r2SCAN+rVV10 predicts that monoclinic C16H14NPS2 [Pc, #7] has a cell volume per atom of 11 Å³/atom. r2SCAN predicts that tetragonal Eu2Sc2Ge2O [I4/mmm, #139] has a cell volume per atom of 21 Å³/atom. r2SCAN gives orthorhombic Ca2La [Cmcm, #63] a cell volume per atom of 41 Å³/atom. r2SCAN+U predicts that monoclinic Na2CuZnF6 [P21/c, #14] has a cell volume per atom of 12 Å³/atom.